crystal; case; theory; remark; VBM depth below vacuum [eV]
Mo3SeS5; isolated sheet; DFT-HSE06; doubtful; 6.0
CuPt-ordered InAs0.5Sb0.5(11-20) surface; 8.9 Å film; PBEsol+D3(BJ); -; 4.8